Relaxed structures from a DFT study of N on O's site near the interface of amorphous Al2O3 on amorphous InGaZn4O7

They can include metastable forms and reference structures, such as a clean host or a free molecule. Learned potentials proposed many of the starting structures, and made any amorphous part.

A periodic cell (Al104Ga22In22NO309Zn88, net moment 1 μB), relaxed in HSE06:
546
Lattice="11 11 0 -11 11 0 0 0 25.5228" pbc="T T T"
Zn 3.572 4.393 0.038
Al -7.377 12.348 0.023
Al 3.625 12.349 0.032
Zn 3.574 15.394 0.036
Zn 0.559 1.346 0.176
O -2.434 7.764 0.162
Zn 0.56 12.341 0.191
O -5.481 14.882 0.162
O 5.521 14.887 0.162
O -2.436 18.76 0.165
Al -0.307 4.591 0.326
Al -0.304 15.586 0.33
Zn 2.239 6.988 0.367
Zn -0.48 7.91 0.419
Zn -5.909 8.637 0.361
Zn 5.094 8.632 0.366
Zn 2.238 17.979 0.365
Zn -0.48 18.904 0.423
Ga -4.352 11.499 0.493
Ga 6.648 11.498 0.498
O -3.994 9.73 0.56
O 7.008 9.729 0.566
In -3.424 5.828 0.658
In -3.421 16.822 0.662
O -7.796 8.848 0.766
O 3.207 8.847 0.765
O 2.995 5.617 1.415
O -4.991 7.206 1.409
O 6.014 7.197 1.417
Zn -2.379 13.29 1.416
Zn 8.62 13.294 1.413
O 3 16.614 1.419
O -7.037 12.851 1.683
O 3.96 12.861 1.69
O -0.565 1.552 1.813
O -0.564 12.551 1.826
O -3.233 3.976 2.048
O -0.129 4.48 2.106
O 0.871 7.606 2.082
In 7.749 8.447 2.102
In -3.254 8.454 2.099
O -4.124 12.356 2.097
O 6.873 12.358 2.103
O -3.227 14.98 2.053
O -0.125 15.476 2.112
O 0.876 18.597 2.085
In -5.279 14.189 2.265
In 5.719 14.193 2.259
Zn 4.464 6.514 2.377
Zn 4.466 17.523 2.373
O -2.359 6.58 2.53
O -2.333 17.584 2.543
Zn 1.363 5.702 2.562
Zn -8.629 8.898 2.605
Zn 2.37 8.912 2.607
Zn 1.37 16.695 2.569
Zn -0.27 10.892 2.807
Zn 10.711 10.893 2.778
O -1.468 9.358 2.942
O -1.461 20.35 2.935
O -9.321 10.682 3.028
O 1.684 10.69 3.018
Ga -7.94 11.96 3.04
Ga 3.056 11.959 3.047
Zn 0.329 2.794 3.145
Zn 0.337 13.79 3.153
O 4.851 4.857 3.302
O 4.868 15.872 3.3
Zn -0.511 7.696 3.524
Zn -0.511 18.682 3.523
In -2.079 4.823 3.626
O -7.206 7.911 3.616
O 3.794 7.912 3.606
O -4.047 9.578 3.625
O 6.961 9.576 3.625
In -2.058 15.819 3.631
O 2.176 2.447 3.772
O -6.602 11.011 3.842
O 4.404 11.014 3.839
O 2.18 13.448 3.792
Zn -4.688 11.639 3.853
Zn 6.306 11.641 3.854
O -5.418 13.523 4.348
O 1.941 5.473 4.439
Zn -5.713 8.936 4.438
Zn 5.294 8.926 4.432
O 5.549 13.543 4.355
O 1.959 16.457 4.442
In 3.4 3.863 4.65
Ga -2.367 9.999 4.588
Ga 8.64 9.996 4.583
In 3.441 14.853 4.631
O -0.814 3.389 4.663
O -0.789 14.393 4.682
Zn -5.254 5.709 4.829
O 10.272 11.146 4.769
O -0.738 11.155 4.782
Zn -5.249 16.691 4.824
O 0.903 8.378 4.851
O 0.92 19.369 4.851
O -1.062 6.303 4.993
O -1.035 17.298 5.015
Zn 2.594 7.329 5.059
Zn -9.973 10.315 5.145
Zn 2.607 18.306 5.073
O -3.432 5.01 5.276
Zn 0.975 10.313 5.268
O 7.675 11.415 5.349
O -3.417 16.01 5.269
O -3.333 11.405 5.364
O 6.33 7.348 5.546
O -4.669 7.361 5.55
In 0.357 4.826 5.716
Zn 4.253 11.448 5.729
Zn -6.745 11.459 5.729
In 0.386 15.826 5.735
O -2.095 8.617 5.776
O -2.088 19.612 5.771
Ga -2.896 6.852 5.897
Zn -1.589 12.535 5.937
Zn 9.404 12.527 5.928
Ga -2.893 17.846 5.896
O -6.349 15.605 6.069
O 4.634 15.634 6.084
O -5.916 9.73 6.201
O 5.104 9.732 6.185
O -8.602 11.196 6.19
O 2.405 11.229 6.216
In -4.556 14.202 6.175
In 6.439 14.215 6.183
O 1.759 3.543 6.613
In -0.278 7.927 6.58
In -0.266 18.929 6.578
O 1.804 14.591 6.683
O 3.217 7.772 6.824
O 3.239 18.714 6.846
Zn -4.372 10.79 6.92
Zn 6.629 10.803 6.903
Zn 1.488 1.629 7.009
O -5.633 12.444 7.023
O 5.367 12.454 7.013
Zn 1.523 12.67 7.043
O -2.819 13.445 7.147
O 8.181 13.455 7.146
Zn -5.693 8.116 7.227
Zn 5.283 8.112 7.217
O 0.507 6.153 7.392
O 0.689 9.514 7.424
Zn -8.241 9.578 7.448
O 0.548 17.156 7.419
Zn 2.733 9.595 7.479
O 0.743 20.423 7.508
O -0.327 1.433 7.586
O -0.301 12.489 7.596
O -2.304 6.89 7.721
O -2.29 17.882 7.718
Zn 4.68 5.082 7.977
Zn 4.674 16.116 7.971
Zn 2.316 6.773 8.193
O -4.739 15.03 8.184
O 6.244 15.043 8.193
Zn 2.31 17.788 8.239
O 6.742 9.665 8.449
Zn -1.291 2.843 8.549
Ga 1.954 3.82 8.479
O -5.411 6.755 8.541
O 5.592 6.752 8.534
O -4.233 9.652 8.471
Ga 1.967 14.838 8.538
Zn 0.017 10.847 8.641
Zn -6.776 12.18 8.576
Zn 4.248 12.189 8.582
Zn -1.313 13.863 8.552
Zn 0.02 21.799 8.627
Zn -3.7 5.629 8.832
O -8.479 13.09 8.843
Zn -4.02 13.35 8.803
Zn 7 13.376 8.804
Zn -3.703 16.611 8.832
O 3.057 5.141 8.924
Zn -0.767 5.708 8.946
O -7.178 10.295 8.928
O 3.828 10.311 8.932
O 2.568 13.128 8.903
Zn -0.755 16.717 8.959
In -2.669 8.499 9.132
In 8.252 8.47 9.107
O 3.114 16.121 9.125
O -2.227 4.453 9.347
O 0.376 3.975 9.396
O 0.396 15.012 9.436
O -2.214 15.466 9.361
O -1.513 10.131 9.697
O 9.467 10.068 9.651
O 2.263 7.803 9.774
O -5.335 12.406 9.941
O 5.699 12.407 9.934
O 2.383 18.71 9.875
Zn -5.3 10.246 10.103
Zn 5.657 10.19 10.086
O -2.452 13.043 10.084
O 8.569 13.021 10.095
O -0.584 7.133 10.244
O -9.865 10.932 10.248
O 1.17 10.98 10.237
O -0.527 18.094 10.294
O -3.472 7.095 10.421
Zn 5.453 7.168 10.42
Zn -5.478 7.28 10.402
O -3.489 18.06 10.421
In -8.163 9.598 10.691
In 2.829 9.605 10.694
Ga 8.511 11.31 10.745
Ga -2.443 11.376 10.837
In -8.879 12.667 10.923
Ga 1.073 7.261 11.025
In 2.155 12.688 10.98
Ga -2.566 3.678 11.107
Ga -2.589 14.671 11.119
Ga 1.115 18.229 11.079
O 4.719 8.784 11.229
Zn 3.488 16.096 11.238
O -6.238 8.846 11.251
Zn -0.266 20.853 11.325
Zn 0.397 4.382 11.359
Zn -0.221 9.97 11.355
O 7.135 10.349 11.36
O -3.853 10.442 11.41
Ga -5.63 13.48 11.396
Ga 5.416 13.459 11.4
O -7.345 14.138 11.405
O -4.403 14.877 11.405
O 6.626 14.872 11.396
Zn 0.399 15.397 11.398
O 3.719 14.173 11.509
Zn -2.018 6.972 11.732
Zn -2.027 17.933 11.717
O -1.404 4.939 11.839
O -7.56 11.301 11.823
O 3.488 11.306 11.823
O -1.411 15.915 11.869
O -6.04 6.139 11.96
O 1.182 8.814 12.018
O 1.195 19.791 12.039
O 0.688 2.608 12.123
Zn 3.46 4.949 12.064
O 1.594 5.797 12.09
O 4.977 6.136 12.058
O 9.722 11.301 12.12
O 1.725 16.75 12.077
O -1.187 11.427 12.16
O 0.742 13.655 12.164
O -1.616 8.679 12.64
O -1.592 19.617 12.65
Zn -4.511 5.301 12.793
Zn -4.491 16.281 12.845
O -2.461 2.668 12.945
O -2.531 13.611 12.909
Ga -0.821 1.817 12.987
Zn -6.252 7.855 12.987
Zn 4.727 7.87 13.01
Zn -3.268 9.601 13.038
Zn 7.759 9.582 13.022
O 5.653 12.627 13.144
Ga -0.797 12.965 13.117
O -5.437 12.671 13.182
Al -6.945 11.544 13.42
Al 4.123 11.541 13.421
O -2.979 6.237 13.64
O -2.98 17.246 13.648
Zn 0.016 8.68 13.671
Zn 0.031 19.579 13.689
Zn -1.307 5.281 13.779
Zn -1.313 16.308 13.818
O 2.967 7.575 13.892
O 3.024 18.555 13.892
Al 2.04 17.08 14.043
N 2.978 4.573 14.105
Al 1.891 6.159 14.068
O -4.645 8.343 14.123
O 6.351 8.352 14.11
Ga -3.866 13.409 14.14
Ga 7.148 13.412 14.125
Zn 1.576 13.718 14.149
Zn 4.334 14.254 14.086
Zn 1.468 2.674 14.184
O 0.166 6.811 14.25
Zn -6.65 14.157 14.224
O -7.921 12.653 14.283
O 3.193 12.677 14.277
O 2.76 15.443 14.251
O 0.262 17.685 14.266
O 0.058 1.289 14.447
O -0.14 3.977 14.433
O -6.775 10.017 14.356
O 4.236 10.003 14.355
O -0.421 14.774 14.409
O -4.756 15.053 14.403
O 6.214 15.059 14.35
O 0.189 12.286 14.451
O -3.788 10.669 14.63
O 7.235 10.654 14.615
O 1.25 9.687 14.85
O 1.24 20.67 14.812
Al -8.147 8.948 14.948
Al -3.409 7.332 14.99
Al 2.852 8.954 14.961
Al -3.441 18.329 14.99
Al -5.21 9.784 15.268
Al 5.807 9.78 15.257
Al -10.648 11.021 15.553
Al 0.374 11.042 15.586
O -3.19 12.902 15.806
O 7.826 12.89 15.789
O -1.946 7.865 15.874
O -1.99 18.836 15.879
O 4.324 5.698 16.003
O 1.718 5.964 15.967
O 9.722 10.42 15.985
O -1.28 10.459 15.981
Al -2.877 11.195 16.011
Al 8.136 11.179 16.003
O 4.377 16.697 16.024
O 1.879 17.026 16.017
Al 0.112 6.794 16.052
Al -0.204 14.795 16.124
Al -5.084 15.787 16.082
Al 5.919 15.782 16.06
Al 0.249 17.715 16.083
Al -0.125 3.925 16.164
Al 2.97 4.46 16.17
O -6.373 14.247 16.231
O 4.609 14.247 16.17
Al 3.002 15.433 16.159
O -4.239 17.401 16.227
O 1.578 3.256 16.264
O -4.151 6.385 16.254
O 1.523 14.271 16.275
O -0.924 5.498 16.634
O -7.821 8.445 16.591
O 3.17 8.397 16.596
O -5.655 11.18 16.581
O 5.35 11.177 16.563
O -0.843 16.443 16.624
O -4.65 8.908 16.711
O 6.345 8.907 16.706
O -3.596 4.17 16.977
Al -1.266 9.011 16.996
O -10.057 11.556 17.033
O -3.572 15.195 17.008
Al -1.266 19.96 16.982
O 0.335 8.241 17.086
O 0.912 11.571 17.09
Al 4.87 12.792 17.128
O 0.346 19.208 17.065
O -1.087 2.963 17.218
Al -6.124 12.784 17.18
O -1.133 13.92 17.262
Al 3.533 6.522 17.432
Al 3.503 17.494 17.405
Al 1.65 2.002 17.537
Al 1.647 13.02 17.549
Al -3.01 13.57 17.541
Al 8.01 13.573 17.509
Al -2.477 5.4 17.552
Al -2.386 16.364 17.581
O -3.255 10.992 17.749
O 7.745 10.979 17.74
Al -4.587 7.47 17.808
Al 6.439 7.459 17.791
Al 1.923 8.663 17.847
Al 1.932 19.669 17.837
O 3.069 4.77 17.942
O 3.089 15.729 17.945
Al -4.911 10.246 17.993
Al 6.087 10.242 17.983
O -7.694 12.536 17.974
O 3.31 12.541 17.951
O 6.201 13.346 18.216
O -4.79 13.354 18.245
O -5.987 6.577 18.443
O 5.044 6.554 18.439
O -3.237 6.614 18.6
O 2.431 7.212 18.639
O -3.195 17.602 18.562
O 2.417 18.206 18.625
O -1.507 9.444 18.696
O -1.494 20.431 18.681
O 2.229 10.048 18.845
O 1.119 2.963 18.916
O -8.784 10.047 18.852
O 1.115 13.952 18.943
O 8.851 12.89 19.023
Al -0.776 3.101 19.08
O -1.851 4.576 19.101
O -5.014 8.829 19.091
O 5.995 8.817 19.084
O -2.182 12.902 19.085
Al -0.776 14.079 19.117
O -1.806 15.582 19.135
Al 8.954 11.136 19.228
O -5.899 11.147 19.335
Al -2.05 11.146 19.253
O 5.101 11.133 19.329
Al -7.661 11.336 19.272
Al 3.343 11.348 19.259
Al 2.527 4.204 19.496
Al 2.527 15.197 19.502
Al 5.752 14.105 19.723
Al -5.236 14.114 19.75
O -4.549 4.7 20.061
O 1.147 5.303 20.074
Al -5.806 5.939 20.078
Al 5.203 5.942 20.089
Al -0.981 8.507 20.077
O -7.035 14.128 20.108
O 3.957 14.11 20.111
O -4.531 15.709 20.073
O 1.144 16.301 20.075
Al -0.984 19.513 20.079
Al -2.819 5.633 20.162
O 0.745 8.421 20.153
Al -2.811 16.638 20.166
O 0.74 19.415 20.165
Al 2.038 6.969 20.343
O -0.315 11.26 20.274
O 10.686 11.254 20.27
Al 2.034 17.964 20.336
Al -9.814 10.15 20.438
Al 1.189 10.157 20.428
O -1.649 6.996 20.472
O -1.667 18.011 20.476
O 3.581 5.588 20.639
Al -5.95 8.644 20.579
Al 5.058 8.649 20.575
O -3.235 10.82 20.567
O 7.776 10.831 20.556
O 3.575 16.58 20.638
O -8.545 11.422 20.803
O 2.458 11.426 20.795
O -0.456 3.034 20.922
Al -4.884 11.353 20.877
Al 6.121 11.351 20.863
O -7.677 8.334 20.979
O 3.33 8.338 20.981
O -0.455 14.03 20.952
O 5.92 13.074 21.147
O -5.14 7.159 21.194
O 5.867 7.163 21.196
O -5.091 13.076 21.167
Al 0.579 4.363 21.419
Al 0.579 15.367 21.426
Al -0.248 1.438 21.661
O -1.471 9.192 21.65
O -5.699 9.992 21.66
O 5.315 9.992 21.66
Al -0.242 12.431 21.678
O -1.472 20.197 21.654
Al 4.275 13.634 21.848
Al -6.746 13.64 21.853
O 2.201 3.763 22.035
O -2.626 5.555 22.027
O 2.194 14.767 22.041
O -2.62 16.558 22.032
O 1.847 6.645 22.139
O 1.844 17.641 22.139
Al -1.965 7.3 22.193
Al -2.581 10.493 22.231
Al 8.421 10.502 22.227
Al -1.966 18.303 22.199
O -10.047 10.083 22.372
O 0.956 10.084 22.363
Al 3.292 5.34 22.509
O -1.755 12.134 22.53
O 9.246 12.143 22.525
Al 3.289 16.335 22.508
Al -8.649 11.327 22.593
Al 2.36 11.326 22.585
Al -8.013 8.065 22.747
Al 2.992 8.071 22.749
O -7.039 12.156 22.777
O 3.973 12.151 22.769
O -6.281 15.087 22.82
O 4.722 15.083 22.818
O 1.071 1.63 22.925
O 1.08 12.623 22.933
O -0.208 4.815 22.954
O -3.361 7.937 23.006
O 7.64 7.938 23.013
O -4.155 11.326 22.989
O 6.85 11.33 22.988
O -0.209 15.821 22.96
Al -5.017 7.216 23.083
Al 5.984 7.218 23.088
O -6.78 6.823 23.161
O 4.222 6.826 23.163
Al -2.04 4.59 23.34
O -0.553 7.495 23.268
Al -2.038 15.589 23.343
O -0.555 18.498 23.273
Al -0.375 9.311 23.368
Al -5.929 10.563 23.384
Al 5.077 10.569 23.382
O -3.437 14.385 23.398
O 7.562 14.385 23.399
Al -0.379 20.313 23.374
O -7.735 9.845 23.479
O 3.268 9.849 23.478
Al -3.096 12.665 23.545
Al 7.906 12.667 23.547
Al 0.83 6.36 23.65
Al 0.828 17.358 23.651
Al 1.649 3.275 23.765
Al 1.655 14.269 23.768
O -2.028 9.949 23.892
O 8.97 9.955 23.894
Al -4.952 15.219 24.004
Al 6.048 15.22 24.002
O 2.281 5.092 24.078
O -5.241 8.867 24.08
O 5.76 8.87 24.084
O 2.284 16.092 24.084
O -4.456 5.88 24.212
O 1.948 7.872 24.212
O -4.456 16.879 24.216
O 1.945 18.869 24.214
Al -3.295 8.892 24.547
Al 7.706 8.895 24.55
O -7.986 13.741 24.759
O 3.023 13.739 24.757
Al -8.877 9.571 24.994
Al 2.126 9.575 24.994
O 0.393 3.171 25.085
O -1.919 4.75 25.117
O 0.306 9.538 25.075
O -5.948 11.41 25.073
O 5.054 11.414 25.076
O 0.4 14.166 25.09
O -1.917 15.744 25.122
O 0.303 20.535 25.083
O -2.982 12.475 25.265
O 8.017 12.475 25.268
O 0.35 6.157 25.412
O 0.35 17.153 25.415
O -8.824 11.325 25.472
O 2.18 11.325 25.481
